* BaAg2Ga (space group R-3m): HSE density of states within about 0.2 eV of the Fermi level 0.434 states/eV per atom, mean Fermi velocity 6.988 10⁵ m/s
* Mo5Ag2 (space group C2/m, monoclinic): BEEF-vdW density of states within about 0.2 eV of the Fermi level 0.757 states/eV per atom
* Zr4IrPdP2 (space group Pm, monoclinic): GGA-PBEsol density of states within about 0.2 eV of the Fermi level 0.626 states/eV per atom
* Hf2PtSi2 (space group C2/m, monoclinic), constrained to the Hf2NiSi2 lattice: GGA-PBEsol density of states within about 0.2 eV of the Fermi level 0.461 states/eV per atom, shear modulus (Hill average) 75.80 GPa, Young's modulus (Hill average) 204.9 GPa, Poisson's ratio (Hill average) 0.352, longitudinal speed of sound in a polycrystal 5.003 km/s, transverse speed of sound in a polycrystal 2.393 km/s
* NbSi2O6 (space group P-31m, trigonal), +0.75% uniaxial deformation along [0001]: GGA-PBEsol density of states within about 0.2 eV of the Fermi level 0.587 states/eV per atom, energy relative to the unstrained cell 0.480 meV/atom, uniaxial stress, positive in tension 2.329 GPa
* Ag5Cu2 (space group I4/mmm, tetragonal): r²SCAN+SOC density of states within about 0.2 eV of the Fermi level 0.273 states/eV per atom
* Ca2MgGeN (space group P4/mmm, tetragonal): r²SCAN+SOC density of states within about 0.2 eV of the Fermi level 0.410 states/eV per atom
* CaAg6Ge2 (space group P4/mmm, tetragonal), (001) plane strained biaxially by -1%: rev-vdW-DF2 density of states within about 0.2 eV of the Fermi level 0.304 states/eV per atom
* Ir9Pt (space group P-6m2, hexagonal): WC density of states within about 0.2 eV of the Fermi level 1.234 states/eV per atom
* Cd2Si (space group Fm-3m, cubic): TM density of states within about 0.2 eV of the Fermi level 0.206 states/eV per atom, mean Fermi velocity 8.532 10⁵ m/s
* Pd2CuSn (space group Fm-3m, cubic), at 4 GPa: HSE density of states within about 0.2 eV of the Fermi level 0.300 states/eV per atom, mean Fermi velocity 11.64 10⁵ m/s
* In3BN2Sb2 (space group Pm, monoclinic): r²SCAN+D4+SOC density of states within about 0.2 eV of the Fermi level 0.158 states/eV per atom
* BaScTi2O6 (space group P4/mmm), on the lattice of BaLaTi2O6: TASK density of states within about 0.2 eV of the Fermi level 0.470 states/eV per atom
* Nb5MoSn2 (space group P-4m2, tetragonal), (001) plane strained biaxially by -1%: SOGGA11 density of states within about 0.2 eV of the Fermi level 0.986 states/eV per atom, energy relative to the unstrained cell 3.565 meV/atom, mean in-plane stress, positive in tension -2.860 GPa
* In4As (space group P-3m1, trigonal): LDA density of states within about 0.2 eV of the Fermi level 0.439 states/eV per atom
* BaLaPt (space group P4/nmm, tetragonal), constrained to the BaCaPt lattice: LDA (remark: doubtful) density of states within about 0.2 eV of the Fermi level 1.068 states/eV per atom
* Ni3Au3Sn2 (space group Pm), +1.6% biaxial strain in the (001) plane, other dimensions held: GGA-PBEsol density of states within about 0.2 eV of the Fermi level 0.547 states/eV per atom, energy relative to the unstrained cell 7.319 meV/atom, mean in-plane stress, positive in tension 4.641 GPa
* UIr2Si2 (space group P4/nmm, tetragonal): HSE (remark: not the ground state) density of states within about 0.2 eV of the Fermi level 0.297 states/eV per atom, spin polarisation near the Fermi level -14.71 %, largest spin moment on one atom 2.050 μB [observed: ordered moment 0.1 μB (CaBe2Ge2 type, for U, neutron diffraction)]
* Mo2Re2FeCoGa2 (space group P-4m2, tetragonal): vdW-DF-cx density of states within about 0.2 eV of the Fermi level 0.655 states/eV per atom, spin polarisation near the Fermi level 19.83 %, largest spin moment on one atom 0.610 μB
* CaCuSb2 (space group P4/nmm, tetragonal): LDA density of states within about 0.2 eV of the Fermi level 0.447 states/eV per atom
* AuSnBi (space group I4mm), on the lattice of AgSnBi: BEEF-vdW (remark: doubtful) density of states within about 0.2 eV of the Fermi level 0.502 states/eV per atom, mean Fermi velocity 7.641 10⁵ m/s
* Hf2Ir2Co2ZnIn (space group P-4m2, tetragonal): LDA (remark: doubtful: it relaxed to a cell whose proportions differ from the given one's by over 8%) density of states within about 0.2 eV of the Fermi level 0.346 states/eV per atom, largest spin moment on one atom 0.000 μB
* Fe6Co (space group R-3m), at 4.5 GPa: BEEF-vdW density of states within about 0.2 eV of the Fermi level 0.764 states/eV per atom, spin polarisation near the Fermi level 32.28 %, largest spin moment on one atom 2.464 μB
* Fe2Pt (space group C2/m, monoclinic), at 3 GPa: GGA-PBEsol density of states within about 0.2 eV of the Fermi level 0.856 states/eV per atom, spin polarisation near the Fermi level -37.34 %, largest spin moment on one atom 2.791 μB